We ran r2SCAN+rVV10 on an O atom (in C6H17HfN2O2; bonded to H, O and Hf; donating an H bond to O) of the adsorbed product of the step O-Hf(NEtMe)3* + H2O2 → O-Hf(NEtMe)2(OOH)* + HNEtMe (earlier: Hf(NEtMe)4 binds at O-H and loses NEtMe as HNEtMe) on α-cristobalite SiO2 (101) with silanol number α_OH = 4.9 nm⁻² (single silanols) (coverage 0.61 per nm²) (remark: the product may have lower forms) and found that its internuclear distance of the oxygen-hydrogen bond is 0.98 Å, its r(O-O) is 1.49 Å, its internuclear distance of the oxygen-hafnium bond is 2.24 Å, its H···O distance of the donated hydrogen bond is 1.83 Å and its height z (z = 0 at the top heavy atom of the adsorbate-free surface) is 1.4 Å.